Calculated properties

Formula, Symmetry, Theory, Mean distance d_avg of the 6 nearest atoms from the Si site [Å]
Cd2SiO4 (cadmium orthosilicate), C2/m, DFT (r2SCAN), 1.846